DFT results

Compound & Case & Theory & Remark & Site spin magnetisation (Voronoi-cell integration) [electrons] \\
\hline
ferroelectric orthorhombic hafnium oxide & Ti(Hf)-H(i) pair, charge 0, spin 1/2, about C1 symmetry, nucleus: Hf with 7 O at 2.04 to 2.23 Å, 3.32 Å from the atom with the most spin & r2SCAN on HSE06 geometries & the electron may be partly the host's own & 0.004 \\